Simulation summary

HfSi2N4 in R3m / LDA (VWN) / calculated VBM–CBM gap 2.31 eV
tungsten ditelluride, ultrathin sheet / GGA-PBEsol / E_vac − E_CBM 3.55 eV
CoGeNi2Si2 in Pmm2, at a pressure of 4 GPa / r²SCAN+SOC / density of states N(E) averaged over approximately EF ± 0.4 eV 0.316 states/eV per atom
high-temperature clinoenstatite (magnesium metasilicate) in C2/c / HSE06@PBE / calculated VBM–CBM gap 6.71 eV [experiment: MgSiO3 (enstatite, Pbca): band gap 8.8 eV (300 K, normal-incidence specular reflectance)]